Simulation summary

The (1 0 0) surface of Pd<sub>4</sub>Au<sub>5</sub> [I4/mmm] (12.8 Å film) was studied in SevenNet-l3i5 (machine-learned potential), where its γ<sub>surf</sub> equals 1.39 J/m^2.